DFT results

We ran rev-vdW-DF2 on the (100) facet of CuPd2Ca2 (space group Immm) (slab thickness = 8.5 Å) and found that its work function is 3.43 eV.
We ran HSE06 on the (110) surface of IrCo4Al5 (space group P4/mmm) (8.1 Å film) and found that its work function is 4.77 eV.
We ran r2SCAN+SOC on the (010) facet of PtNbGe (space group Pnma) (slab thickness = 7.9 Å) and found that its work function is 4.49 eV.
When the (10-10) facet of RhHfGe (space group P-62m) (slab thickness = 22.7 Å) is calculated with PBEsol, the work function is 4.00 eV.
When the (101) surface of Ti6CSb2 (space group Fm-3m) (9.6 Å film) is calculated with HSE06, the work function is 4.01 eV.
In experiments on Ni2Si (Pnma), the work function is 4.9 eV. When the (100) facet of Ni2Si (dinickel silicide) (space group P4/nmm) (slab thickness = 8.5 Å) is calculated with MS1, the work function is 4.78 eV.
When the (11-20) surface of ZrNbCAs (space group P-3m1) (5.0 Å film) is calculated with r²SCAN, the work function is 3.93 eV.
When the (10-10) facet of HgCd2O3 (space group R-3m) (slab thickness = 4.9 Å) is calculated with LDA (remark: doubtful), the work function is 5.42 eV.
When the (100) facet of Ag2CaGe2 (space group I4/mmm) (slab thickness = 8.6 Å) is calculated with PBEsol, the work function is 4.06 eV.
We ran HSE06+D3(BJ) on a sheet of TaTe5 (space group Cmcm) (1 layer) and found that its work function is 4.08 eV.
We ran PBEsol on the (100) facet of ZnPt2ScLa (space group I-4m2) (slab thickness = 8.1 Å) and found that its work function is 3.49 eV.
We ran PBEsol on the (010) facet of CuAu2 (space group Pnma) (slab thickness = 8.0 Å) and found that its work function is 4.96 eV.
When tellurium-site antimony in a sheet of Pt3TeSe5 (on 1 of 4 sublattice sites) is calculated with vdW-DF3-opt2 (remark: doubtful), the work function is 5.70 eV.
As measured, Cu3Ge (Pmmn) has a work function of 4.47 eV (epitaxial film on sapphire, average value, Kelvin probe force microscopy). We ran r²SCAN on the (100) facet of ε1-tricopper germanide (slab thickness = 8.3 Å) and found that its work function is 4.76 eV.
We ran r²SCAN on the (10-10) facet of Pd2RhY3Mg3 (space group P-62m) (slab thickness = 19.0 Å) and found that its work function is 3.07 eV.
We ran r²SCAN on the (001) facet of MoSrF6 (space group Fm-3m) (slab thickness = 13.0 Å) (remark: doubtful: the run may have ended in a false, metastable or unconverged electronic or spin state) and found that its work function is 4.98 eV.
When the (101) facet of Mo3Nb2Ti (space group P4/mmm) (slab thickness = 12.0 Å) is calculated with r2SCAN+SOC, the work function is 3.63 eV.
When the (0001) surface of TaRh3 (space group P63/mmc) (19.9 Å film) is calculated with PBEsol, the work function is 5.08 eV.
When the (010) facet of SnPt2SrAs (space group P21/m) (slab thickness = 8.9 Å) is calculated with LDA, the work function is 3.99 eV.
We ran PBEsol on the (110) surface of VNi (space group P4/nmm) (10.4 Å film) and found that its work function is 4.80 eV.
We ran PBEsol on a (110) film of GdPdBi (about 12 Å thick) and found that its work function is 3.68 eV.
When the (110) facet of Pt5Ru3 (space group P4/mmm) (slab thickness = 3.8 Å) is calculated with PBEsol, the work function is 5.62 eV.
When a (110) film of LaZrPd2 (about 7 Å thick (on the ordered crystal's own axes), with Lu for the outermost La) is calculated with SCAN+rVV10, the work function is 3.70 eV.
When the (100) facet of LaCa5N4 (space group C2/m) (slab thickness = 15.2 Å) is calculated with PBEsol, the work function is 3.07 eV.
When the (110) facet of InNbTi2 (space group Fm-3m) (slab thickness = 4.6 Å) is calculated with PBEsol, the work function is 4.42 eV.
When the (010) facet of Al8CuRh2 (space group C2/m) (slab thickness = 20.4 Å) is calculated with HSE06, the work function is 4.38 eV.
When the (101) facet of Sn4CuCo (space group P4/mmm) (slab thickness = 3.6 Å) is calculated with r²SCAN (remark: doubtful: the cells may be in different spin or electronic states, so their differences needn't come from the stated change), the work function is 4.29 eV.
When the (110) facet of Pd2MoGe3 (space group Pmc21) (slab thickness = 10.0 Å) is calculated with PBEsol, the work function is 4.65 eV.
We ran TASK on the (10-10) facet of Hf2As (space group P-62m) (slab thickness = 18.7 Å) and found that its work function is 3.57 eV.
We ran HSE06 on the (0001) facet of Sn2AuPd3Sb6 (space group R-3) (slab thickness = 3.8 Å) and found that its work function is 4.79 eV.
We ran r2SCAN+SOC on the (110) facet of Pt3Ru (space group P4/mmm) (slab thickness = 9.7 Å) and found that its work function is 5.47 eV.
We ran HSE12s on a (111) slab of GaRh3 (thickness ~13 Å, Pt replacing the outermost Ga atoms) and found that its work function is 5.17 eV.